unsupported (101) thin film of I41/amd anatase TiO2 with a thickness of 6 metal-atom layers, 2×1 cell with bare faces: 1 Zn substituted for Ti, 1 V_O, 39 Å² cell, dopant layer = 2nd cation layer from the surface by LDA on r2SCAN+rVV10 geometries (remark: the same calculation in r2SCAN+rVV10 missed its lab check) -> segregation energy from the film's middle (negative if favorable) -0.148 eV per Zn